- gallium nitride, Mn(Ga)-Li(Ga) complex, charge -2, spin 2, about Cs symmetry, nucleus: Ga with 4 N at 1.92 to 1.96 Å, 3.2 Å from the atom with the most spin, mean of 2 alike: PBEsol on HSE06 geometries (remark: the isotropic part lacks core polarization) isotropic hf interaction constant a of ⁶⁹Ga 14.9 MHz, axial hyperfine coupling constant b of ⁶⁹Ga (with A∥ = a + 2b) 0.84 MHz